First-principles data

crystal; symmetry; case; theory; remark; result
hexagonal pentatitanium trisilicide; P63/mcm, #193; interstitial Ar diffusion; RPBE on rescaled r²SCAN geometries; not checked against measurements; "migration barrier for diffusion in three dimensions (without zero-point energy) 5.45 eV; migration barrier for diffusion in three dimensions (with zero-point energy from r2SCAN) 5.45 eV"
orthorhombic titanium disilicide; Cmcm, #63; interstitial B diffusion, along the migration path, B displaces a host Si atom and occupies its site; PBEsol on rescaled r²SCAN geometries; "not checked against measurements; one hop wasn't confirmed by a DFT saddle, so a barrier may be higher; reaching this path from the most stable site may cost more"; "migration barrier for diffusion in three dimensions (without zero-point energy) 1.74 eV; migration barrier for diffusion in three dimensions (with zero-point energy from r2SCAN) 1.68 eV"
hexagonal Ta5N6; P63/mcm, #193; interstitial C diffusion, host N pushed off its site and replaced by C in the relaxed initial state; r2SCAN; "not checked against measurements; the real crystal is probably full of vacancies, unlike this ideal one"; "migration barrier for diffusion in three dimensions (without zero-point energy) 3.59 eV; migration barrier for diffusion in three dimensions (with zero-point energy) 3.56 eV"
cubic cobalt disilicide; Fm-3m, #225; interstitial P diffusion, host Co pushed off its site and replaced by P in the relaxed initial state; r²SCAN+rVV10 on rescaled r²SCAN geometries; "not checked against measurements; reaching this path from the most stable site may cost more"; "migration barrier for diffusion in three dimensions (without zero-point energy) 2.85 eV; migration barrier for diffusion in three dimensions (with zero-point energy from r2SCAN) 2.84 eV"